compound & space group & case & method & result \\
\hline
ScAsSe2S & P63/m & carriers: electrons & HSE06 with spin-orbit coupling where it matters, over all directions & electron effective mass 0.55 m_e \\
Zn2TaN3 & I-4m2 & temperature: 300 & Boltzmann equation in PET-MAD, on a structure that the potential relaxed and DFT didn't & share of the lattice thermal conductivity that is tunnelling between modes at 300 K by the Boltzmann equation in a learned potential 2.35 %; share of the heat-carrying phonons' scattering that is by four-phonon collisions at 300 K by the Boltzmann equation in a learned potential 15.5 %; free path beyond which half of the heat is carried at 300 K by the Boltzmann equation in a learned potential 17.6 nm; lattice thermal conductivity along a at 300 K by the Boltzmann equation in a learned potential 8.92 W/(m K); lattice thermal conductivity along b at 300 K by the Boltzmann equation in a learned potential 8.92 W/(m K); lattice thermal conductivity along c at 300 K by the Boltzmann equation in a learned potential 2.55 W/(m K) \\
HfGeC6 & P63mc & - & r2SCAN & hydrostatic piezoelectric coefficient 25.5 pC/N; least principal strain coefficient in a field along the polar axis 0.1 pC/N; largest piezoelectric shear coefficient 9.6 pC/N; largest coupling of a shear thickness vibration 0.8 % \\
MgZn2O3 & Imm2 & - & r2SCAN & magnetic moment 0.00 μB/atom \\